First-principles data

Ba$_2$RuFeO$_6$ [Fm$\bar{3}$m] / DFT-PBEsol (remark: not the ground state) / a-axis lattice constant: 7.938 Å
CaAg$_6$Al$_6$ [C2/m], neutral silver vacancy (site 2 of 3), 26-atom host supercell, chemical potentials taken from the elemental phases / DFT-PBEsol / energy of formation: 1.0 eV
IrNi$_2$(0 0 1) slab [I4/mmm], 20.6-Å-thick slab / DFT-r2SCAN / surface formation energy: 2.4 J m-2
Cs$_2$TlCl$_5$ [I4mm], neutral cesium vacancy, 32-atom host supercell, chemical potentials taken from the elemental phases / DFT-PBEsol / energy of formation: 5.3 eV
BaPdTe [I4$_1$md] / PET-OMat-S (machine-learned potential) / atomic volume: 30 Å³/atom
GaB$_4$As$_5$(1 0 0) slab [Imm2], 5.2-Å-thick slab / LAK (remark: doubtful: it includes the strain energy of another functional's geometry) / surface formation energy: 1.2 J m-2
CoI3 [C2/m], sheet, 2 layers / DFT (LDA) (remark: doubtful) / average electron effective mass: 3.74 m₀
IrP$_2$ [P2$_1$/c] / DFT (LDA) / formation energy from the elements: -0.8 eV atom⁻¹
Cu$_9$Al$_2$Ge [P4/mmm], neutral antisite germanium on the copper sublattice (site 2 of 4), 48-atom host supercell, chemical potentials taken from the elemental phases / r2SCAN+D3(BJ) / energy of formation: 0.8 eV
Sn3PtS4Se4 [Pm], neutral O interstitial, 24-atom cell, from the pure elements / SCAN (remark: doubtful: it includes the strain energy of another functional's geometry) / energy of formation: -1.2 eV
tetragonal antiperovskite Li$_2$HOCl, 2D form, 5-layer slab / r2SCAN+D3(BJ) / cleavage energy: 2.3 J m-2
SrCaSi4 [I-4m2], (100) surface, 10.8 Å film / DFT-HSE06 / computed energy gap: 0.0 eV
HfZrTa$_2$Ge$_2$ [I4mm], tungsten on the tantalum site, 1 in every 10 substituted / DFT-PBEsol / electronic DOS in a window of about ±0.4 eV centered on the Fermi energy: 0.415 states/eV per atom
ordered SrTe$_{1.5}$Se$_{1.5}$ [Cm] / PET-OMat-S (machine-learned potential) / G$_{VRH}$: 8.80 GPa / isotropic Young's modulus in the Voigt–Reuss–Hill (VRH) scheme: 24.04 GPa / highest Γ-point phonon frequency of the simulation cell: 189.9 1/cm / energy relative to the composition-weighted average of SrTe$_3$ and SrSe$_3$ in their P$\bar{4}$21m forms: -43.77 meV atom⁻¹ / ν (Hill average): 0.365 / isotropic aggregate V$_P$: 2.724 km/s
AgInGa$_5$ [P4/mmm] / BEEF-vdW / electronic DOS in a window of about ±0.4 eV centered on the Fermi energy: 0.382 states/eV per atom
USOCl$_2$ [R3m] / MS2 (remark: doubtful: it includes the strain energy of another functional's geometry) / energy relative to the composition-weighted average of UO$_2$Cl$_2$ and US$_2$Cl$_2$ in their R$\bar{3}$m forms: 12.24 meV atom⁻¹